## cubic FeRh<sub>2</sub>Sc (No. 225)
DFT (r2SCAN) results
shear modulus: 75 GPa
Young's modulus: 197 GPa

## monoclinic N<sub>12</sub>Re<sub>4</sub>W<sub>3</sub>Zr (No. 12)
DFT-PBEsol results
shear modulus: 157 GPa
Young's modulus: 390 GPa

## orthorhombic Mn<sub>5</sub>N<sub>2</sub>Ru (No. 65)
DFT (r2SCAN) results
shear modulus: 89 GPa
Young's modulus: 221 GPa

## orthorhombic BeCdTe<sub>2</sub> (No. 26)
r2SCAN+rVV10 results
shear modulus: 23 GPa
Young's modulus: 59 GPa